monoclinic Na2Ni3P2O10H2 in C2/m, monoclinic | r²SCAN+U | energy of formation: -1.94 eV/atom
tetragonal AlGaSrS4 in P4/nbm, tetragonal | DFT (r2SCAN) | mean phonon frequency (Sr): 98 cm-1 | mean phonon frequency (Ga): 181 cm-1 | mean phonon frequency (Al): 345 cm-1 | mean phonon frequency (S): 247 cm-1
tetragonal LiSi2B in P4_2/nmc, tetragonal | DFT (r2SCAN) | rms displacement along one axis at 0 K (Li): 0.091 Å | rms displacement along one axis at 0 K (Si): 0.046 Å | rms displacement along one axis at 0 K (B): 0.056 Å
tetragonal Sn2RbBr5 in I4/mcm, tetragonal | r²SCAN+rVV10 and r²SCAN | total infrared intensity: 1232 km/mol | highest polar longitudinal frequency: 188 cm-1
orthorhombic BeHgS2 in Pna2_1, orthorhombic | DFT (r2SCAN) (remark: signs depend on the cell's orientation) | electrons' part of the Pockels coefficient (r33): 3.40 pm/V | electrons' part of the Pockels coefficient (r23): -1.56 pm/V | electrons' part of the Pockels coefficient (r42): -1.57 pm/V | electrons' part of the Pockels coefficient (r51): -0.87 pm/V | electrons' part of the Pockels coefficient (r13): -0.95 pm/V
FeNbMoO6 in P42nm | r²SCAN+U and HSE06 | strongest infrared line: 493 cm-1 | strongest infrared line's intensity: 4282 km/mol | total infrared intensity: 17364 km/mol | highest polar longitudinal frequency: 829 cm-1
trigonal AlInMgF6 in P312, trigonal, T/K = 300 | DFT (r2SCAN) | median free path (heat carriers): 2.2 nm | median speed (heat carriers): 2.0 km/s | median lifetime (heat carriers): 1.1 ps
hexagonal Ti5Si3 | DFT (r2SCAN) | mean linear thermal expansion (100 K): 3.3 ppm/K | mean linear thermal expansion (200 K): 6.5 ppm/K | mean linear thermal expansion (300 K): 7.7 ppm/K | mean linear thermal expansion (400 K): 8.2 ppm/K | mean linear thermal expansion (500 K): 8.5 ppm/K | mean linear thermal expansion (700 K): 8.8 ppm/K; vs lab value: linear thermal expansion coefficient 11 10⁻⁶/K (298 K)
cubic perovskite CsCdF3 in Pm-3m | DFT (r2SCAN) | mean phonon frequency (Cs): 70 cm-1 | mean phonon frequency (Cd): 142 cm-1 | mean phonon frequency (F): 218 cm-1
MgSnF6 in R-3, at 600 K | DFT (r2SCAN) | lattice thermal conductivity: 3.0 W/(m K) | isotopically pure lattice thermal conductivity: 3.0 W/(m K) | lattice thermal conductivity in 100 nm grains: 2.7 W/(m K) | lattice thermal diffusivity: 1.0 mm²/s | isochoric heat capacity: 2.92 MJ/(m³ K) | heat capacity weighted anharmonic linewidth percent of frequency: 5.6
cubic Bi5AgS8 in F-43m, cubic | r²SCAN and r²SCAN+rVV10 (remark: signs depend on the cell's orientation) | ions' part of the Pockels coefficient (r41): -1.02 pm/V
1T-PtS2 in P-3m1, trigonal, p-type conduction | HSE06 with spin–orbit coupling | highest power factor over relaxation time (300 K): 16 ×10¹⁰ W/(m K² s) | highest power factor over relaxation time (600 K): 38 ×10¹⁰ W/(m K² s) | highest power factor over relaxation time (900 K): 66 ×10¹⁰ W/(m K² s)
orthorhombic C3H8ON2 in Fdd2, orthorhombic | r²SCAN+rVV10 and r²SCAN | strongest Raman line: 3000 cm-1 | strongest Raman line percent of area: 17 | strongest Raman line efficiency: 96 ×10⁻⁹ per cm per sr | total Raman efficiency: 570 ×10⁻⁹ per cm per sr | mean electronic permittivity: 2.35
orthorhombic UCrO4 in Pbcn, orthorhombic, T/K = 600 | r²SCAN+U | lattice thermal conductivity: 5.1 W/(m K) | isotopically pure lattice thermal conductivity: 5.1 W/(m K) | lattice thermal conductivity in 100 nm grains: 3.8 W/(m K) | lattice thermal diffusivity: 1.6 mm²/s | isochoric heat capacity: 3.15 MJ/(m³ K) | heat capacity weighted anharmonic linewidth percent of frequency: 2.2
monoclinic Cs2KMnC6N6 in P2_1/c, monoclinic | DFT (r2SCAN) | rms displacement at 298 K (Cs, a): 0.223 Å | rms displacement at 298 K (Cs, b): 0.194 Å | rms displacement at 298 K (Cs, c): 0.233 Å | rms displacement at 298 K (K, a): 0.187 Å | rms displacement at 298 K (K, b): 0.167 Å | rms displacement at 298 K (K, c): 0.178 Å
Y3Sc2Al3O12 in Ia-3d, at 600 K | DFT (r2SCAN) | frequency below which heat is carried (50%): 60 cm-1 | frequency below which heat is carried (90%): 217 cm-1
tetragonal CuYSb2 in P4/nmm, tetragonal | DFT (r2SCAN) | mean phonon frequency (Y): 123 cm-1 | mean phonon frequency (Cu): 110 cm-1 | mean phonon frequency (Sb): 116 cm-1
MgRuO4 in Pnc2, at 600 K | DFT (r2SCAN) | lattice thermal conductivity within one 100 nm grain (a): 2.9 W/(m K) | lattice thermal conductivity within one 100 nm grain (b): 3.8 W/(m K) | lattice thermal conductivity within one 100 nm grain (c): 4.7 W/(m K)
monoclinic LuYO4 in Cm, monoclinic | DFT (r2SCAN) | vibrational free energy (50 K): 64 meV/atom | vibrational free energy (100 K): 62 meV/atom | vibrational free energy (200 K): 54 meV/atom | vibrational free energy (298 K): 37 meV/atom | vibrational free energy (600 K): -50 meV/atom | vibrational free energy (1000 K): -222 meV/atom
trigonal Ba3P6O6N8 in P-3, trigonal, p-type conduction | r²SCAN with spin–orbit coupling | Seebeck coefficient at 600 K (doping 1e+18 per cm³): 662 μV/K | Seebeck coefficient at 600 K (doping 1e+19 per cm³): 464 μV/K | Seebeck coefficient at 600 K (doping 1e+20 per cm³): 265 μV/K | Seebeck coefficient at 600 K (doping 1e+21 per cm³): 78 μV/K
cubic K2CsSb | r²SCAN+rVV10 (remark: without LO-TO splitting) | top optical phonon: 114 cm-1
BiP3O9 in P21/c, electrons | HSE06 with spin–orbit coupling | Seebeck coefficient at 300 K (doping 1e+18 per cm³): -675 μV/K | Seebeck coefficient at 300 K (doping 1e+19 per cm³): -477 μV/K | Seebeck coefficient at 300 K (doping 1e+20 per cm³): -281 μV/K | Seebeck coefficient at 300 K (doping 1e+21 per cm³): -100 μV/K
Al2SeO6 in Pnnm | DFT (r2SCAN) | highest phonon frequency: 879 cm-1 | highest longitudinal phonon frequency at gamma: 879 cm-1 | mean phonon frequency: 491 cm-1 | Debye temperature of the mean phonon frequency: 942 K | widest phonon gap: 0 cm-1 | zero point energy: 91.3 meV/atom
monoclinic USb2O6 in C2/m, monoclinic, mobile electrons | r²SCAN with spin–orbit coupling (remark: The undoped crystal's own electrons and holes change the coefficient by 10 μV/K or more up to 10¹⁹ per cm³ at 900 K, and the second set's often at heavier doping and lower temperature too. Those values, of which some even have their sign reversed, hang on the gap, and on giving electrons and holes the same relaxation time. r2SCAN usually makes a gap too narrow. HSE06 gives these bands a gap of 2.43 eV; The electrons are so heavy that they may hop rather than move in bands, which the calculation assumes) | Seebeck coefficient at 600 K (doping 1e+18 per cm³): -829 μV/K | Seebeck coefficient at 600 K (doping 1e+19 per cm³): -633 μV/K | Seebeck coefficient at 600 K (doping 1e+20 per cm³): -434 μV/K | Seebeck coefficient at 600 K (doping 1e+21 per cm³): -232 μV/K
tetragonal AlInSrTe4 in P4/nbm, tetragonal, T/K = 600 | r²SCAN+rVV10 | lattice thermal conductivity (a): 0.73 W/(m K) | lattice thermal conductivity (b): 0.73 W/(m K) | lattice thermal conductivity (c): 1.2 W/(m K)
hexagonal CuLa3SiS7 in P6_3, hexagonal | DFT (r2SCAN) | electronic permittivity: 6.49 | ionic permittivity: 8.18 | refractive index: 2.55 | birefringence: 0.056 | reflectance below the gap: 0.190 | electronic polarisability: 42.0 Å³ per formula unit
monoclinic CrAuTe4 in P2/m, monoclinic | r²SCAN+rVV10 | rms displacement along one axis at 298 K (Au): 0.107 Å | rms displacement along one axis at 298 K (Cr): 0.094 Å | rms displacement along one axis at 298 K (Te): 0.103 Å
Ca2Mg2As2O in I4/mmm, at 600 K | DFT (r2SCAN) | lattice thermal conductivity: 3.6 W/(m K) | isotopically pure lattice thermal conductivity: 3.6 W/(m K) | lattice thermal conductivity in 100 nm grains: 3.1 W/(m K) | lattice thermal diffusivity: 1.7 mm²/s | isochoric heat capacity: 2.12 MJ/(m³ K) | heat capacity weighted anharmonic linewidth percent of frequency: 3.5
Ba3Sn2S7 in P21/c | r²SCAN and r²SCAN+rVV10 | highest polar longitudinal frequency: 416 cm-1
cubic Cu2O in Fd-3m, cubic | DFT (r2SCAN) | mean longitudinal polar phonon: 59 meV
orthorhombic CsBrF4 in Immm, orthorhombic | DFT (r2SCAN) | strongest Raman line: 509 cm-1 | strongest Raman line percent of area: 27 | strongest Raman line efficiency: 180 ×10⁻⁹ per cm per sr | total Raman efficiency: 660 ×10⁻⁹ per cm per sr | mean electronic permittivity: 2.45
tetragonal PdCs2I2Br4 in I4/mmm, tetragonal, T/K = 300 | r²SCAN+rVV10 | frequency below which heat is carried in 100 nm grains (50%): 29 cm-1 | frequency below which heat is carried in 100 nm grains (90%): 57 cm-1